At the PBEsol level, neutral Va(Ge) (site 5 of 5) in SnGe11 (space group P31m) (36-atom cell, Ge-rich) shows a formation energy of 2.19 eV.
According to PET-OMat-S (machine-learned potential), neutral Va(Ca) (9-fold site) in Ca3Pt2Ge3 (space group P21/m) (32-atom cell, from the pure elements) has a formation energy of 2.57 eV.
According to PBEsol, neutral Va(Cu) (site 2 of 4) in Au3Cu4InSn8 (space group P3m1) (48-atom cell, from the pure elements) has a formation energy of 0.33 eV.
At the r2SCAN level, neutral Hg(As) in Hg2SnGeAs4 (space group I-4) (32-atom cell, from the pure elements) shows a formation energy of 1.04 eV.
According to MS1, neutral Va(Pd) in Rb2PdF3Br (space group Amm2) (28-atom cell, from the pure elements) (remark: doubtful: it includes the strain energy of another functional's geometry) has a formation energy of 2.99 eV.
At the PBEsol level, a neutral Mn-on-Rh antisite in TiMnRh2 (space group P4/mmm) (32-atom cell, from the pure elements) shows a formation energy of 1.23 eV.
According to WC, neutral Va(F) (site 1 of 3) in MgAuF5 (space group P-1) (28-atom cell, from the pure elements) (remark: doubtful: it includes the strain energy of another functional's geometry) has a formation energy of 3.33 eV.
According to optB88-vdW, neutral Va(Al) in Ca2PdAl3 (space group R-3m) (24-atom cell, from the pure elements) has a formation energy of 1.42 eV.